DFT results

Formula & Symmetry & Case & Theory & Remark & Step dipole moment per repeat unit (positive when it reduces the work function) [D] \\
\hline
cubic nickel monoaluminide (NiAl) & Pm$\bar{3}$m & step (edge ∥ [011]) on the (100) surface (Al termination), from the stepped (3 $\bar{1}$ 1) surface with 6.1 Å wide terraces, unreconstructed steps one layer high, edge termination most favoured by PBEsol at the middle of the chemical potential range, with 7-coordinate Al as its most undercoordinated atom, 1 Al missing per step period compared with the crystal and its terraces & r2SCAN+rVV10 on rescaled PBEsol geometries & such dipoles came out smaller than the few measured ones & -0.212 \\
cubic titanium nitride (TiN) & Fm$\bar{3}$m & type-B close-packed step edge with a triangular microfacet on the N-terminated (111) face, (331) vicinal, 6.0 Å terraces, step height 1 layer, no reconstruction, 2nd-lowest-energy edge termination (PBEsol, midpoint μ), min. CN = 2 at N, N excess 0.33 atoms/period vs bulk + terraces & r2SCAN+rVV10 on rescaled PBEsol geometries & run without spin, though a magnetic state lies lower; such dipoles came out smaller than the few measured ones & -0.231 \\
cobalt disilicide (CoSi$_2$) & - & open step edge parallel to [11$\bar{2}$] between (111) terraces, CaF2 structure, single-trilayer step on unreconstructed (375) vicinal, complete Si/Co/Si terraces of width 9.4 Å, next-to-lowest-energy PBEsol edge termination at the center of the chemical potential window, 5-coordinate Si as its least coordinated site, stoichiometry preserved & LDA on rescaled PBEsol geometries & such dipoles came out smaller than the few measured ones & 0.314 \\
molybdenum disilicide (MoSi$_2$) & - & step edge parallel to [3$\bar{3}$1] between (110) terraces, C11b structure, unreconstructed, one layer high, from the vicinal (5 4 -3) surface with terraces 10.2 Å wide & RPBE on rescaled PBEsol geometries & such dipoles came out smaller than the few measured ones & 0.037 \\